DFT results

Q: What does PBE give for Co2ZrSnH6 (space group Amm2) (no spin)?
A: The cell parameter a is 4.568 Å, the lattice parameter b is 3.432 Å, the lattice parameter c is 11.26 Å, the density is 6.282 g/cm^3 and the mean nearest-neighbor separation is 1.736 Å.